DFT results

Q: What does vdW-DF-C09 give for IrRhPt4Al8 (P2/m) (remark: doubtful: it includes the strain energy of another functional's geometry)?
A: The mixing enthalpy with respect to R-3m RhPt2Al4 and R-3m IrPt2Al4 is 0.246 meV per atom.